pair of neutral H and La atoms in vacuum, lowest electronic state found, head-on collision, by centre-of-mass energy | scalar-relativistic ωB97M-V (remark: not checked against measurements) | distance of closest approach (at 1 eV) 1.326 Å | distance of closest approach (at 3 eV) 1.230 Å | distance of closest approach (at 10 eV) 1.040 Å | distance of closest approach (at 30 eV) 0.821 Å | distance of closest approach (at 100 eV) 0.573 Å | distance of closest approach (at 300 eV) 0.3724 Å